1. Fm-3m Al(111) on C2/c SrGeO3(10-1): r²SCAN+rVV10 (remark: this method failed a lab check: work of separation) work of separation 0.703 J/m²
2. cubic ZrRu (100)/tetragonal CrO$_2$ (100) junction: r²SCAN+rVV10 work of separation 4.62 J/m², shortest distance across 1.93 Å, contact potential -2.29 eV
3. tetragonal CoPt (101)/orthorhombic GeF$_2$ (101) junction: r²SCAN+rVV10 (remark: this method failed a lab check: work of separation) work of separation 0.854 J/m²
4. β-W (100)/triclinic Ca$_2$V$_2$O$_7$ (101) junction: r²SCAN+rVV10 (remark: this method failed a lab check: work of separation) work of separation 1.75 J/m²
5. P42/mnm ZnSb2O6(100) on Fd-3m Ge(100): r²SCAN+rVV10 work of separation 2.02 J/m², shortest distance across 1.71 Å, interface dipole 2.39 eV
6. Fm-3m HoTe(100) on Fm-3m Rh(100): r²SCAN+rVV10 work of separation 3.06 J/m², shortest distance across 2.55 Å, contact potential -1.74 eV
7. orthorhombic Ag$_2$O$_3$ (010)/hexagonal MoTe$_2$ (0001) junction: r²SCAN+rVV10 work of separation 0.780 J/m², shortest distance across 1.91 Å, interface dipole 2.00 eV
8. bilayer Bi$_2$Se$_3$: r²SCAN+rVV10 (remark: this method failed a lab check: work of separation) work of separation 0.290 J/m²
9. tetragonal InBi (102)/α-BiNbO$_4$ (010) junction: r²SCAN+rVV10 (remark: this method failed a lab check: work of separation) work of separation 0.504 J/m²
10. Fm-3m Na2S(111) on R-3c Al2O3(01-12), fit 2: r²SCAN+rVV10 work of separation 0.483 J/m², shortest distance across 2.29 Å, interface dipole -1.64 eV
11. rhombohedral GeSb$_2$Te$_4$ (0001)/trigonal La$_2$O$_3$ (01$\bar{1}$1) junction: r²SCAN+rVV10 work of separation 0.370 J/m², shortest distance across 3.13 Å, interface dipole 0.249 eV
12. trigonal CaMg$_2$Sb$_2$ (0001)/hexagonal MoSe$_2$ (0001) junction, coincidence cell 2: r²SCAN+rVV10 work of separation 0.423 J/m², shortest distance across 2.83 Å, interface dipole -0.629 eV
13. cubic BAs (111)A/hexagonal BN (0001) junction, coincidence cell 2: r²SCAN+rVV10 work of separation 0.397 J/m², shortest distance across 3.35 Å, interface dipole 0.353 eV
14. tetragonal InGaSb$_2$ (100) [zincblende (110)]/cubic AlAs (110) junction: r²SCAN+rVV10 work of separation 0.760 J/m², shortest distance across 2.39 Å, interface dipole -0.409 eV
15. monoclinic Al$_2$O$_3$ (100)/orthorhombic CoAsS (010) junction: r²SCAN+rVV10 work of separation 0.405 J/m², shortest distance across 2.84 Å, interface dipole 0.254 eV
16. P6/mmm YSi2(11-20) on Fm-3m Pt(110): r²SCAN+rVV10 work of separation 4.48 J/m², shortest distance across 2.29 Å, contact potential -1.62 eV
17. cubic CsH (100)/tetragonal PbTiO$_3$ (100) junction: r²SCAN+rVV10 work of separation 1.30 J/m², shortest distance across 1.86 Å, interface dipole -1.78 eV
18. Pmc21 ScAlN2(010) [wurtzite (10-10)] on Fm-3m CdF2(111): r²SCAN+rVV10 work of separation 1.66 J/m², shortest distance across 2.15 Å, interface dipole -1.60 eV
19. I4/mmm In(101) on Pnma ThSe2(001): r²SCAN+rVV10 (remark: this method failed a lab check: work of separation) work of separation 0.744 J/m²
20. monoclinic Ga$_2$O$_3$ (100)/tetragonal GeO$_2$ (110) junction: r²SCAN+rVV10 work of separation 0.631 J/m², shortest distance across 2.08 Å, interface dipole 0.953 eV
21. tetragonal Sn (110)/orthorhombic PdGe (011) junction, coincidence cell 3: r²SCAN+rVV10 work of separation 1.49 J/m², shortest distance across 2.63 Å, contact potential -0.194 eV
22. TiO$_2$ (110) [P4$_2$/mnm]/cubic Li$_3$Sb (110) junction: r²SCAN+rVV10 work of separation 1.48 J/m², shortest distance across 1.84 Å, interface dipole 0.558 eV
23. trigonal TiTe$_2$ (0001)/tetragonal Zr$_5$Te$_4$ (110) junction: r²SCAN+rVV10 work of separation 0.605 J/m², shortest distance across 2.99 Å, contact potential 1.36 eV
24. Pnma LaAsTe(001) on P4mm BaTiO3(100): r²SCAN+rVV10 work of separation 1.53 J/m², shortest distance across 2.49 Å, interface dipole -0.166 eV